First-principles data

crystal  system  theory  remark  result
bond-breaking step that turns adsorbed CNH$_{2}$ into adsorbed CNH plus hydrogen adatom on Al/Ni-terminated NiAl(110)  -  harmonic transition-state theory on optB88-vdW//rev-vdW-DF2  the same calculation in rev-vdW-DF2 missed its lab check on barriers  log₁₀ of the forward rate constant k$_{f}$ (s⁻¹) at 200 °C 0.7; log₁₀ of the forward rate constant k$_{f}$ (s⁻¹) at 300 °C 2.7; log₁₀ of the forward rate constant k$_{f}$ (s⁻¹) at 400 °C 4.2; common logarithm of the rate constant of the back reaction in s⁻¹ per site, at 300 °C and unit coverages 0.9
Langmuir–Hinshelwood step WBr* + H* → W* + HBr* on Si-terminated tetragonal WSi$_{2}$(112)  -  harmonic transition-state theory on r2SCAN+rVV10//rev-vdW-DF2  the same calculation in rev-vdW-DF2 missed its lab check on barriers; no saddle was found on the path  log10 k$_{fwd}$ (s⁻¹ per site, unit coverages) at 200 °C -19.4; log10 k$_{fwd}$ (s⁻¹ per site, unit coverages) at 300 °C -13.5; log10 k$_{fwd}$ (s⁻¹ per site, unit coverages) at 400 °C -9.3
the reaction Ta(NH)Br* + H* → Ta(NH)* + HBr* on N-terminated ε-TaN(10-11)  -  harmonic transition-state theory on r2SCAN+rVV10//rev-vdW-DF2  the same calculation in rev-vdW-DF2 missed its lab check on barriers; only an estimate, as no saddle converged  log10 k$_{fwd}$ (s⁻¹ per site, unit coverages) at 200 °C -19.7; log10 k$_{fwd}$ (s⁻¹ per site, unit coverages) at 300 °C -13.8; log10 k$_{fwd}$ (s⁻¹ per site, unit coverages) at 400 °C -9.6
bond scission of adsorbed CH$_{2}$C(CH)OH that gives CH$_{2}$C(CH)O* and H* on ruthenium (10$\bar{1}$5)  -  harmonic transition-state theory on RPBE//rev-vdW-DF2  -  log₁₀ of the forward rate constant k$_{f}$ (s⁻¹) at 200 °C 9.9; log₁₀ of the forward rate constant k$_{f}$ (s⁻¹) at 300 °C 10.4; log₁₀ of the forward rate constant k$_{f}$ (s⁻¹) at 400 °C 10.8; common logarithm of the rate constant of the back reaction in s⁻¹ per site, at 300 °C and unit coverages 1.8
cyclo[CCH$_{2}$CH$_{2}$CHCHCH$_{2}$CH$_{2}$CH]* + O* → cyclo[CCH$_{2}$CH$_{2}$CCHCH$_{2}$CH$_{2}$CH]* + OH* on Ir(211)  -  harmonic transition-state theory on RPBE//rev-vdW-DF2  -  log10 k$_{fwd}$ (s⁻¹ per site, unit coverages) at 200 °C -4.7; log10 k$_{fwd}$ (s⁻¹ per site, unit coverages) at 300 °C -1.6; log10 k$_{fwd}$ (s⁻¹ per site, unit coverages) at 400 °C 0.6; common logarithm of the rate constant of the back reaction in s⁻¹ per site, at 300 °C and unit coverages -1.2
cleavage of hydrogen from surface-bound CH$_{3}$CH$_{2}$CH, with CH$_{3}$CH$_{2}$C and H both staying adsorbed, on tetragonal MoSi$_{2}$(112) terminated by silicon  -  harmonic transition-state theory on optB88-vdW//rev-vdW-DF2  the same calculation in rev-vdW-DF2 missed its lab check on barriers  log₁₀ of the forward rate constant k$_{f}$ (s⁻¹) at 200 °C 6.2; log₁₀ of the forward rate constant k$_{f}$ (s⁻¹) at 300 °C 7.4; log₁₀ of the forward rate constant k$_{f}$ (s⁻¹) at 400 °C 8.3; common logarithm of the rate constant of the back reaction in s⁻¹ per site, at 300 °C and unit coverages 3.5
the reaction MoOF4* → MoF4* + O* on Mo(110) precovered with 8.0 O per nm²  1.12 nm² cell  harmonic transition-state theory on optB88-vdW//rev-vdW-DF2  the same calculation in rev-vdW-DF2 missed its lab check on clean surfaces' barriers; the layer rearranges into a higher form than its reference, and a lower one may exist  log₁₀ of the forward rate constant k$_{f}$ (s⁻¹) at 200 °C 12.3; log₁₀ of the forward rate constant k$_{f}$ (s⁻¹) at 300 °C 12.3; log₁₀ of the forward rate constant k$_{f}$ (s⁻¹) at 400 °C 12.4; common logarithm of the rate constant of the back reaction in s⁻¹ per site, at 300 °C and unit coverages 6.2; log10(reaction probability per collision from the gas) at 300 °C, site blocking by the layer ignored 0.0
surface reaction H$_{2}$* → 2 H* over the Si-terminated (10$\bar{1}$2) plane of TaSi$_{2}$  -  harmonic transition-state theory on RPBE//rev-vdW-DF2  DFT didn't follow the whole path  log₁₀ of the forward rate constant k$_{f}$ (s⁻¹) at 200 °C 2.4; log₁₀ of the forward rate constant k$_{f}$ (s⁻¹) at 300 °C 3.7; log₁₀ of the forward rate constant k$_{f}$ (s⁻¹) at 400 °C 4.6; common logarithm of the rate constant of the back reaction in s⁻¹ per site, at 300 °C and unit coverages 3.6; reactive sticking coefficient at 300 °C (log10) -8.1
bond scission of adsorbed CH$_{3}$CHCH$_{2}$ that gives CH$_{3}$CHCH* and H* on rhodium (211)  -  harmonic transition-state theory on optB88-vdW//rev-vdW-DF2  the same calculation in rev-vdW-DF2 missed its lab check on barriers  log₁₀ of the forward rate constant k$_{f}$ (s⁻¹) at 200 °C 8.9; log₁₀ of the forward rate constant k$_{f}$ (s⁻¹) at 300 °C 9.6; log₁₀ of the forward rate constant k$_{f}$ (s⁻¹) at 400 °C 10.1; common logarithm of the rate constant of the back reaction in s⁻¹ per site, at 300 °C and unit coverages 8.6; reactive sticking coefficient at 300 °C (log10) 0.0
reaction cyclo[C(CH2CH3)(Si)CHCHCHCH]* → (EtCp)* + Si* on Si-terminated NiSi2(111)  -  harmonic transition-state theory on RPBE//rev-vdW-DF2  -  log₁₀ of the forward rate constant k$_{f}$ (s⁻¹) at 200 °C 6.5; log₁₀ of the forward rate constant k$_{f}$ (s⁻¹) at 300 °C 7.8; log₁₀ of the forward rate constant k$_{f}$ (s⁻¹) at 400 °C 8.7; common logarithm of the rate constant of the back reaction in s⁻¹ per site, at 300 °C and unit coverages 1.4
reaction H2* + O* → OH* + H* on Mo/N-terminated β-Mo2N(001)  -  harmonic transition-state theory on r2SCAN+rVV10//rev-vdW-DF2  the same calculation in rev-vdW-DF2 missed its lab check on barriers  log10 k$_{fwd}$ (s⁻¹ per site, unit coverages) at 200 °C 7.0; log10 k$_{fwd}$ (s⁻¹ per site, unit coverages) at 300 °C 8.0; log10 k$_{fwd}$ (s⁻¹ per site, unit coverages) at 400 °C 8.7; common logarithm of the rate constant of the back reaction in s⁻¹ per site, at 300 °C and unit coverages 8.1
step in which adsorbed TiI4 and adsorbed AlH3 react to give adsorbed AlH3I and adsorbed TiI3 on Al-terminated Al3Ti(110)  -  harmonic transition-state theory on r2SCAN+rVV10//rev-vdW-DF2  the same calculation in rev-vdW-DF2 missed its lab check on barriers; may include the slab's own magnetism; no saddle was found on the path  log10 k$_{fwd}$ (s⁻¹ per site, unit coverages) at 200 °C 7.9; log10 k$_{fwd}$ (s⁻¹ per site, unit coverages) at 300 °C 9.0; log10 k$_{fwd}$ (s⁻¹ per site, unit coverages) at 400 °C 9.8; common logarithm of the rate constant of the back reaction in s⁻¹ per site, at 300 °C and unit coverages 7.7
the reaction Al(CH3)ClF* → Al(CH3)F* + Cl* on Al-terminated RuAl(100)  -  harmonic transition-state theory on rev-vdW-DF2  this method missed its lab check on barriers  log₁₀ of the forward rate constant k$_{f}$ (s⁻¹) at 200 °C 6.9; log₁₀ of the forward rate constant k$_{f}$ (s⁻¹) at 300 °C 8.0; log₁₀ of the forward rate constant k$_{f}$ (s⁻¹) at 400 °C 8.7; common logarithm of the rate constant of the back reaction in s⁻¹ per site, at 300 °C and unit coverages 11.8; reactive sticking coefficient at 300 °C (log10) 0.0
the reaction AlHF2* → AlF2* + H* on Al/Rh-terminated RhAl(110)  -  harmonic transition-state theory on r2SCAN+rVV10//rev-vdW-DF2  the same calculation in rev-vdW-DF2 missed its lab check on barriers  log₁₀ of the forward rate constant k$_{f}$ (s⁻¹) at 200 °C 13.0; log₁₀ of the forward rate constant k$_{f}$ (s⁻¹) at 300 °C 13.0; log₁₀ of the forward rate constant k$_{f}$ (s⁻¹) at 400 °C 13.1; common logarithm of the rate constant of the back reaction in s⁻¹ per site, at 300 °C and unit coverages 13.0; reactive sticking coefficient at 300 °C (log10) 0.0
the reaction NH3* → NH2* + H* on Si-terminated C54-TiSi2(111)  -  harmonic transition-state theory on rev-vdW-DF2  this method missed its lab check on barriers  log₁₀ of the forward rate constant k$_{f}$ (s⁻¹) at 200 °C 4.4; log₁₀ of the forward rate constant k$_{f}$ (s⁻¹) at 300 °C 5.7; log₁₀ of the forward rate constant k$_{f}$ (s⁻¹) at 400 °C 6.7; common logarithm of the rate constant of the back reaction in s⁻¹ per site, at 300 °C and unit coverages 2.1; reactive sticking coefficient at 300 °C (log10) -4.9
CNH$_{2}$* → NH$_{2}$* + C* on Al/Co-terminated CoAl(110)  -  harmonic transition-state theory on r2SCAN+rVV10//rev-vdW-DF2  the same calculation in rev-vdW-DF2 missed its lab check on barriers; the slab's lower magnetic state isn't used  log₁₀ of the forward rate constant k$_{f}$ (s⁻¹) at 200 °C -4.5; log₁₀ of the forward rate constant k$_{f}$ (s⁻¹) at 300 °C -1.4; log₁₀ of the forward rate constant k$_{f}$ (s⁻¹) at 400 °C 0.7; common logarithm of the rate constant of the back reaction in s⁻¹ per site, at 300 °C and unit coverages 1.6
splitting of chemisorbed SiBrI into adsorbed SiBr and an iodine adatom on Si-terminated Mo$_{3}$Si(110)  -  harmonic transition-state theory on r2SCAN+rVV10//rev-vdW-DF2  the same calculation in rev-vdW-DF2 missed its lab check on barriers  log₁₀ of the forward rate constant k$_{f}$ (s⁻¹) at 200 °C 10.9; log₁₀ of the forward rate constant k$_{f}$ (s⁻¹) at 300 °C 11.2; log₁₀ of the forward rate constant k$_{f}$ (s⁻¹) at 400 °C 11.5; common logarithm of the rate constant of the back reaction in s⁻¹ per site, at 300 °C and unit coverages 9.4
SiClN(C(CH$_{3}$)(NCH(CH$_{3}$)$_{2}$))(CH(CH$_{3}$)$_{2}$)* → SiN(C(CH$_{3}$)(NCH(CH$_{3}$)$_{2}$))(CH(CH$_{3}$)$_{2}$)* + Cl* on the Ni/Si-terminated NiSi(111) surface  -  harmonic transition-state theory on RPBE//rev-vdW-DF2  the surface itself rearranges  log₁₀ of the forward rate constant k$_{f}$ (s⁻¹) at 200 °C 8.9; log₁₀ of the forward rate constant k$_{f}$ (s⁻¹) at 300 °C 9.6; log₁₀ of the forward rate constant k$_{f}$ (s⁻¹) at 400 °C 10.1
decomposition of surface-bound COH to CO* and H* on Ru/Si-terminated CsCl-type RuSi (110)  -  harmonic transition-state theory on optB88-vdW//rev-vdW-DF2  the same calculation in rev-vdW-DF2 missed its lab check on barriers  log₁₀ of the forward rate constant k$_{f}$ (s⁻¹) at 200 °C 6.8; log₁₀ of the forward rate constant k$_{f}$ (s⁻¹) at 300 °C 7.9; log₁₀ of the forward rate constant k$_{f}$ (s⁻¹) at 400 °C 8.7; common logarithm of the rate constant of the back reaction in s⁻¹ per site, at 300 °C and unit coverages -5.4
bond scission of adsorbed BH$_{2}$N(CH$_{3}$)$_{2}$ that gives BHN(CH$_{3}$)$_{2}$* and H* on tungsten (110)  -  harmonic transition-state theory on RPBE//rev-vdW-DF2  -  log₁₀ of the forward rate constant k$_{f}$ (s⁻¹) at 200 °C 10.4; log₁₀ of the forward rate constant k$_{f}$ (s⁻¹) at 300 °C 11.0; log₁₀ of the forward rate constant k$_{f}$ (s⁻¹) at 400 °C 11.5; common logarithm of the rate constant of the back reaction in s⁻¹ per site, at 300 °C and unit coverages 8.5; reactive sticking coefficient at 300 °C (log10) 0.0
SiH$_{3}$CH$_{3}$(ads) → CH$_{3}$(ads) + SiH$_{3}$(ads) on mixed-terminated (Co/Si) CoSi(100)  -  harmonic transition-state theory on r2SCAN+rVV10//rev-vdW-DF2  the same calculation in rev-vdW-DF2 missed its lab check on barriers; it probably has a faster way to split; the slab's lower magnetic state isn't used  log₁₀ of the forward rate constant k$_{f}$ (s⁻¹) at 200 °C 2.3; log₁₀ of the forward rate constant k$_{f}$ (s⁻¹) at 300 °C 4.1; log₁₀ of the forward rate constant k$_{f}$ (s⁻¹) at 400 °C 5.4; common logarithm of the rate constant of the back reaction in s⁻¹ per site, at 300 °C and unit coverages 3.2; reactive sticking coefficient at 300 °C (log10) -0.2
reaction Pt(PF$_{3}$)$_{4}$* → Pt(PF$_{3}$)$_{3}$* + PF$_{3}$* on Si-terminated PtSi(011) (axes b < a < c)  -  harmonic transition-state theory on optB88-vdW//rev-vdW-DF2  the same calculation in rev-vdW-DF2 missed its lab check on barriers; DFT didn't follow the whole path  log₁₀ of the forward rate constant k$_{f}$ (s⁻¹) at 200 °C 7.9; log₁₀ of the forward rate constant k$_{f}$ (s⁻¹) at 300 °C 8.7; log₁₀ of the forward rate constant k$_{f}$ (s⁻¹) at 400 °C 9.3; common logarithm of the rate constant of the back reaction in s⁻¹ per site, at 300 °C and unit coverages 2.3; reactive sticking coefficient at 300 °C (log10) -2.6
Ti(CH$_{3}$)$_{2}$(ads) → Ti(CH$_{3}$)(ads) + CH$_{3}$(ads) on mixed-terminated (N/Ti) TiN(100)  -  harmonic transition-state theory on optB88-vdW//rev-vdW-DF2  the same calculation in rev-vdW-DF2 missed its lab check on barriers  log₁₀ of the forward rate constant k$_{f}$ (s⁻¹) at 200 °C -1.2; log₁₀ of the forward rate constant k$_{f}$ (s⁻¹) at 300 °C 1.7; log₁₀ of the forward rate constant k$_{f}$ (s⁻¹) at 400 °C 3.7; common logarithm of the rate constant of the back reaction in s⁻¹ per site, at 300 °C and unit coverages 12.3
Ti(C2H4)I3* decomposition to TiI3* + C2H4* on an Al-terminated γ-TiAl(110) slab  -  harmonic transition-state theory on optB88-vdW//rev-vdW-DF2  the same calculation in rev-vdW-DF2 missed its lab check on barriers  log₁₀ of the forward rate constant k$_{f}$ (s⁻¹) at 200 °C 8.6; log₁₀ of the forward rate constant k$_{f}$ (s⁻¹) at 300 °C 9.4; log₁₀ of the forward rate constant k$_{f}$ (s⁻¹) at 400 °C 9.9; common logarithm of the rate constant of the back reaction in s⁻¹ per site, at 300 °C and unit coverages 12.5